F adatom on W(100) / r2SCAN+rVV10 (remark: not checked against measurements; the program warned about an electronic state; the slab's magnetism may be an artefact) / adsorption energy from the free atom (negative if bound): -5.611 eV
one Ni adatom on Si(111):F (one F on each surface Si) / DFT-PBEsol (remark: the same calculation in r2SCAN+rVV10 missed its lab check on metal adatoms; it lies within the top layers, so is no ordinary adatom; an idealized termination) / adsorption energy from the free atom (negative if bound): -4.990 eV
a single Mn adatom on bare RuAl(110) / rev-vdW-DF2 (remark: the same calculation in r2SCAN+rVV10 missed its lab check on metal adatoms) / adsorption energy from the free atom (negative if bound): -3.439 eV
isolated W adatom on Cu(100) with 25% Ti in the top layer / RPBE (remark: the same calculation in r2SCAN+rVV10 missed its lab check on metal adatoms; the adatom is metastable, as it's lower once it enters or rearranges the surface; the added element's arrangement is assumed) / adsorption energy from the free atom (negative if bound): -4.396 eV
Hf adatom on Ta(100) / r2SCAN+rVV10 (remark: this method missed its lab check on metal adatoms) / adsorption energy from the free atom (negative if bound): -5.897 eV
single indium adatom supported on monolayer HfS2 in the 1T phase / DFT-PBEsol (remark: the same calculation in r2SCAN+rVV10 missed its lab check on metal adatoms) / adsorption energy from the free atom (negative if bound): -2.507 eV
N adatom on Au(111) / r2SCAN+rVV10 (remark: not checked against measurements) / adsorption energy from the free atom (negative if bound): -2.241 eV
single Ag adatom on monolayer h-BN / DFT-PBEsol (remark: the same calculation in r2SCAN+rVV10 missed its lab check on metal adatoms) / adsorption energy from the free atom (negative if bound): -0.139 eV
single Mn atom adsorbed on clean WC(0001) with W as the outermost layer / RPBE (remark: the same calculation in r2SCAN+rVV10 missed its lab check on metal adatoms; functionals disagree on its spin) / adsorption energy from the free atom (negative if bound): -2.555 eV
a single Co adatom on Mo(110) with Mg in a quarter of its top layer / DFT-PBEsol (remark: the same calculation in r2SCAN+rVV10 missed its lab check on metal adatoms; functionals disagree on its spin; the added element's arrangement is assumed) / adsorption energy from the free atom (negative if bound): -5.283 eV
a single P adatom on Ir(100) / RPBE (remark: not checked against measurements) / adsorption energy from the free atom (negative if bound): -5.922 eV
Na adatom on Rh(111) / DFT-PBEsol (remark: the same calculation in r2SCAN+rVV10 missed its lab check on metal adatoms) / adsorption energy from the free atom (negative if bound): -2.580 eV
Na adatom on adsorbate-free, siloxane-terminated α-quartz SiO2(0001), single-adatom limit / DFT-PBEsol (remark: the same calculation in r2SCAN+rVV10 missed its lab check on metal adatoms) / adsorption energy from the free atom (negative if bound): -0.189 eV
one adsorbed In atom on the bare (10-10) surface of GaN / r2SCAN+rVV10 (remark: this method missed its lab check on metal adatoms) / adsorption energy from the free atom (negative if bound): -2.321 eV
single hydrogen adatom supported on monolayer PtSe2 in the 1T phase / rev-vdW-DF2 (remark: not checked against measurements) / adsorption energy from the free atom (negative if bound): -1.441 eV
Mg_1 on monolayer MoSe2 / r2SCAN+rVV10 (remark: this method missed its lab check on metal adatoms) / adsorption energy from the free atom (negative if bound): -0.425 eV